rhombohedral ordered Mg0.75Zn0.25O (R-3m), (11-20) surface plane, 7.6 Å film
functional: r²SCAN+D4
ionization potential: 4.83 eV